Simulation summary

We ran r²SCAN on HgMo6S8 (space group R-3) and found that its solar absorptance of a flat surface is 58 %, its visible light transmission (VLT) at 200 nm film thickness is 0.0 %, its second-highest principal plasma energy divided by the highest is 0.97, its optical reflectance for 555 nm light is 41 %, its quasi-static Q_LSPR (−ε_1/ε_2) at 555 nm is 0.00 and its variation of reflectance R with polarisation at 555 nm is 12 points.